Computed values

According to DFT-r2SCAN, a Ga atom (bonded to 4 O; 2.35 Å from the defect) at interstitial H (charge -1; as H on metal; nearest metals Zn at 1.6 Å, In at 2.1 Å, Ga at 2.3 Å, Ga at 2.9 Å and Ga at 3.0 Å) in a-InGaZnO4 obtained at a quenching rate of 270 K ps⁻¹ (remark: not checked against measurements; a learned potential made the glass; usually not the lowest form at this charge; without the cell's charged background, about 0.2 eV higher per unit of positive charge; with the core hole its sign may differ) has a ΔEB(Ga 1s, initial state) with respect to the pristine-film Ga average of -0.03 eV and a ΔEB(Ga 1s, initial state) with respect to the same site in the defect-free cell of -0.06 eV.